DFT results

| Formula | Space group | System | Functional | Remark | Result |
|---|---|---|---|---|---|
| wurtzite InN | P63mc | P on N's site, neutral, 1e20 defects/cm³, averaged over directions | r2SCAN + T-matrix and Boltzmann transport | this method missed its lab check | 300 K lattice thermal conductivity with phonon MFPs boundary-limited to 20 nm 10.3 W m-1 K-1; 300 K lattice thermal conductivity with phonon MFPs boundary-limited to 100 nm 23.3 W m-1 K-1; 300 K lattice thermal conductivity with phonon MFPs boundary-limited to 1000 nm 45.4 W m-1 K-1 |
| amorphous multicomponent oxide with In, Ga and Zn cations in a mole ratio of 1:3:6 | - | O atom (neighbours Ga at 1.86 Å (which has 4 O), Zn at 1.96 Å (4 O), In at 2.15 Å (6 O); 2.49 Å from the defect) at an O vacancy (charge +2; the missing O was bonded to 1 Ga and 3 Zn; nearest metals Zn at 2.1 Å, Ga at 2.3 Å, Zn at 2.5 Å, Zn at 2.6 Å and Zn at 3.1 Å), spectrum broadened by 1 eV, photon energies calibrated using the experimental ZnO peak | r2SCAN with half a core hole | such values missed their lab check; a learned potential made the glass; includes a lasting rearrangement of the glass | leading-edge position of the O K-edge XAS at σ_abs = 0.25 Mb 531.58 eV; absorption-weighted mean photon energy ⟨E⟩ at the O K edge from 528 to 548 eV 538.81 eV; position of the 1st of 2 absorption peaks at the O K edge 537.2 eV; E_peak (O K-edge XAS, 2nd of 2 peaks) 545.5 eV |
| reaction Co(Me-amd)2* → Co(CH3NC(CH3)NCH2)(Me-amd)* + H* on Co(0001) | - | Me-amd: N,N'-dimethylacetamidinate | RPBE//rev-vdW-DF2 | - | transition-state energy referenced to the vapour-phase reactant 1.11 eV |
| Ta in place of Hf paired with N in place of O at the 180° domain wall on (010) in polar orthorhombic (Pca21) Hf0.5Zr0.5O2 | - | with the tetragonal pattern reversed and the polar layers in register, which is locally Pbca, cations ordered in planes that alternate along c, charge 0, defect at (0, 0, 0) and (0.25, -0.25, 0.25) of the non-polar parent's cell, 3-fold O site, one defect per 53 Å² of wall | PBEsol on r2SCAN+rVV10 geometries | not checked against measurements | defect binding energy at the domain wall, where positive values favor binding 0.080 eV; abs(ΔE) between the two domains 0.000 eV |
| InGaZnO4 (amorphous, low density, 5.53 g/cm³) | - | In atom (with a share of the trapped electrons; neighbours O at 2.18, 2.20, 2.22 and 2.25 Å; nearest metal In at 2.80 Å; 2.76 Å from the defect) at interstitial H (charge -1; as a hydroxyl; nearest metals Ga at 2.4 Å, In at 2.6 Å, In at 2.8 Å, Ga at 2.8 Å and In at 2.8 Å) | r2SCAN | a learned potential made the glass; the structure isn't a minimum in HSE06; metals trap two of the electrons, and in HSE06 such forms are almost never as stable as charge +1; includes a lasting rearrangement of the glass | sphere-projected s population difference for the same atom (defective minus defect-free) 0.11 |
| tetragonal (P42/nmc) phase of Hf0.5Zr0.5O2 doped with Y on 12.5% of cation sites, with 3.12% of the O sites vacant for charge compensation | - | polar-phase (111) in-plane lattice, ε∥ = 0%, this phase in its lowest-energy epitaxial orientation, single quasirandom Hf14Zr14Y4O62 supercell | LDA | not checked against measurements; the tetragonal cell is distorted, and is tetragonal only on average | average high-frequency dielectric constant ε∞ 5.20 |
| (CH3)3CNH2* on Si-terminated t-MoSi2(112) | - | - | rev-vdW-DF2 | this method missed its lab check on binding energies | harmonic ΔG_ads at 200 °C, 10 Pa -0.03 eV; harmonic ΔG_ads at 300 °C, 10 Pa 0.24 eV; harmonic ΔG_ads at 400 °C, 10 Pa 0.49 eV |
| amorphous multicomponent oxide with In, Ga and Zn cations in a mole ratio of 1:3:2 | - | Zn atom (bonded to 4 O at 1.91 to 2.01 Å), defect-free, melt-quenched sample 1 | r2SCAN | such values missed their lab check; a learned potential made the glass | nuclear quadrupole coupling constant C_Q of ⁶⁷Zn 22.2 MHz; quadrupolar asymmetry 0.52 |